DFT results

compound; case; theory; remark; energy relative to the bulk rutile (P42/mnm) phase and free NH3 and H2O at 0 K [meV per cation]; relative energy of the corresponding bulk phase (bulk rutile, P42/mnm, taken as zero) [meV per cation]
a free-standing (101) film of 4 cation layers cut from anatase (I41/amd) TiO2; 2×1 cell, with 2 × (O replaced by NH) on each face per 39 Å² cell; LDA on r2SCAN+rVV10 geometries; "not checked against measurements; these methods wrongly put other TiO2 phases below rutile"; 410.3; -35.8